Computed values

[r2SCAN+rVV10] single Mn atom on free-standing pristine h-BN monolayer, where the atom settles on the sheet: Bader partial charge of manganese = 0.05 e, Hirshfeld magnetic moment of Mn = 5.01 μB, N↑ − N↓ = 5 μB, shortest Mn–B distance d_min = 3.72 Å, shortest Mn–N distance d_min = 3.73 Å
[r2SCAN] titanium nitride (TiN) (Fm-3m, No. 225), Mn_i: partial charge on manganese from Bader analysis = 0.55 e, Mn magnetic moment = 0.0 μB, trace of the relaxation volume tensor = 16.7 Å3, closest Mn-N contact = 1.84 Å, closest Mn-Ti contact = 1.90 Å
[r2SCAN+rVV10] one Mn atom on free-standing monolayer 1H-MoTe2 with one Te vacancy in the upper face, where it lands from below: Bader partial charge of manganese = 0.49 e, Hirshfeld magnetic moment of Mn = 4.11 μB, N↑ − N↓ = 3 μB, shortest Mn–Mo distance d_min = 2.66 Å
[r2SCAN] gallium antimonide (GaSb) (F-43m, No. 216), manganese replacing gallium at the intrinsic stacking fault on the (111) plane, q = -1: net atomic charge of Mn from Bader analysis, site nearest the fault plane = 0.77 e, dNN(Mn), site closest to fault plane = 2.686 Å, Bader charge on Mn in the bulk-like region far from the fault = 0.76 e, Mn nearest-neighbour distance far from the fault plane = 2.677 Å
[r2SCAN] gallium nitride (GaN) (P63mc, No. 186), Mn_Ga at the PSF on the (11-20) plane, R = 1/2[1-101], q = -1: net atomic charge of Mn from Bader analysis, site nearest the fault plane = 1.29 e, dNN(Mn), site closest to fault plane = 2.018 Å, Bader charge on Mn in the bulk-like region far from the fault = 1.31 e, Mn nearest-neighbour distance far from the fault plane = 2.065 Å
[r2SCAN+rVV10] isolated Mn atom on suspended defect-free graphene, strained 6% biaxially in tension, where the atom settles on the sheet: Bader partial charge of manganese = 0.68 e, shortest Mn–C distance d_min = 2.52 Å
[r2SCAN] boron nitride (BN) (F-43m, No. 216), Mn replacing B at the coherent twin interface with (111) twin plane, ortho-twin, in the -1 charge state: net atomic charge of Mn from Bader analysis, site nearest the fault plane = 1.30 e, dNN(Mn), site closest to fault plane = 1.852 Å, Bader charge on Mn in the bulk-like region far from the fault = 1.31 e, Mn nearest-neighbour distance far from the fault plane = 1.849 Å
[r2SCAN] zirconium nitride (ZrN) (Fm-3m, No. 225), Mn_N: partial charge on manganese from Bader analysis = -1.70 e, Mn magnetic moment = 0.0 μB, trace of the relaxation volume tensor = 11.5 Å3, closest Mn-Zr contact = 2.35 Å
[r2SCAN] titanium carbide (TiC) (Fm-3m, No. 225), Mn_Ti: partial charge on manganese from Bader analysis = 1.30 e, Mn magnetic moment = 2.56 μB, trace of the relaxation volume tensor = -2.6 Å3, closest Mn-C contact = 2.13 Å
[r2SCAN] TiAl3 (I4/mmm), Mn on Ti's site: partial charge on manganese from Bader analysis = -0.31 e, Mn magnetic moment = 3.03 μB, trace of the relaxation volume tensor = -3.7 Å3, closest Mn-Al contact = 2.66 Å
[r2SCAN] Ru (P63/mmc), Mn on Ru's site at the top of the slip by 1/3[1-100] on (0001) (remark: this method probably overstates the magnetism): net atomic charge of Mn from Bader analysis, site nearest the fault plane = 0.72 e, dNN(Mn), site closest to fault plane = 2.642 Å, Bader charge on Mn in the bulk-like region far from the fault = 0.70 e, Mn nearest-neighbour distance far from the fault plane = 2.646 Å, relaxation volume far from the fault = -0.4 Å3
[r2SCAN] iridium (Ir) (Fm-3m, No. 225), Mn replacing Ir at the coherent twin interface with (111) twin plane: net atomic charge of Mn from Bader analysis, site nearest the fault plane = 1.00 e, dNN(Mn), site closest to fault plane = 2.713 Å, Bader charge on Mn in the bulk-like region far from the fault = 1.01 e, Mn nearest-neighbour distance far from the fault plane = 2.706 Å, relaxation volume far from the fault = -0.9 Å3
[r2SCAN] zinc selenide (ZnSe) (F-43m, No. 216), Mn replacing Zn at the coherent twin interface with (111) twin plane, ortho-twin, in the 0 charge state: net atomic charge of Mn from Bader analysis, site nearest the fault plane = 1.13 e, dNN(Mn), site closest to fault plane = 2.518 Å, Bader charge on Mn in the bulk-like region far from the fault = 1.13 e, Mn nearest-neighbour distance far from the fault plane = 2.516 Å, relaxation volume far from the fault = 4.9 Å3
[r2SCAN] scandium trialuminide (Al3Sc) (Pm-3m, No. 221), Mn_Sc at the (111) APB, displacement vector 1/2[1-10]: net atomic charge of Mn from Bader analysis, site nearest the fault plane = -0.10 e, dNN(Mn), site closest to fault plane = 2.704 Å, Bader charge on Mn in the bulk-like region far from the fault = 0.08 e, Mn nearest-neighbour distance far from the fault plane = 2.832 Å, relaxation volume far from the fault = -6.4 Å3
[rev-vdW-DF2] single Mn adatom on a free-standing pristine 1H-TaS2 monolayer, where the atom settles on the sheet: Bader partial charge of manganese = 0.88 e, shortest Mn–S distance d_min = 2.19 Å, shortest Mn–Ta distance d_min = 2.96 Å
[r2SCAN] tantalum disilicide (TaSi2) (P6222, No. 180), Mn diffusing by the vacancy mechanism, occupying the Ta lattice site, associated with a missing Ta atom: net atomic charge of Mn from Bader analysis, lowest-energy state = 0.36 e, magnetic moment of the manganese atom in the minimum-energy configuration = 2.08 μB, defect-induced volume change upon relaxation, lowest-energy state = -11.0 Å3, nearest manganese-silicon separation in the lowest-energy state = 2.52 Å, nearest manganese-tantalum separation in the lowest-energy state = 3.20 Å